DFT results

We ran PBEsol on SrCaAuBi (F-43m) (remark: without LO-TO splitting) and found that its maximum zone-center phonon frequency (no LO-TO splitting) is 148 cm^-1. When RuB (P63/mmc) is calculated with MN15-L, the electronic DOS in a window of about ±0.2 eV centered on the Fermi energy is 0.232 states/eV per atom and the mean Fermi velocity ⟨v_F⟩ is 7.336 10⁵ m/s. We ran HSE06+D3(BJ) on HfZrSnS6 (R3) (constrained to the HfTiSnS6 lattice) and found that its calculated minimum direct band gap is 1.955 eV. When Hf2CrMn3 (R-3m) ([1-100] axis strained uniaxially by -0.75%) is calculated with r2SCAN+rVV10 (remark: doubtful), the electronic DOS in a window of about ±0.2 eV centered on the Fermi energy is 0.609 states/eV per atom, the spin polarization P close to the Fermi level is 3.30 % and the maximum local spin moment is 2.714 Bohr magnetons.